DFT results

RhNi3, (100) slab, ~8 Å slab cut parallel to {0001} of the hexagonal parent structure, with Co occupying the outermost Ni sites by HSE06 → density of states within about 0.2 eV of the Fermi energy 0.276 states/eV per atom, spin polarization around the Fermi energy -14.20 %, largest local spin magnetic moment μ_spin 2.328 μB
MnAgAl2 (P4/mmm), (110) surface, 9.8 Å film by HSE06 (remark: doubtful) → density of states within about 0.2 eV of the Fermi energy 0.292 states/eV per atom, spin polarization around the Fermi energy -21.97 %
In3AlP4 (R-3m), (11-20) surface, 9.5 Å film by PBEsol → density of states within about 0.2 eV of the Fermi energy 0.320 states/eV per atom
FeRh2Sn (I4/mmm), (100) surface, 8.2 Å film by r2SCAN → density of states within about 0.2 eV of the Fermi energy 0.727 states/eV per atom, largest local spin magnetic moment μ_spin 3.517 μB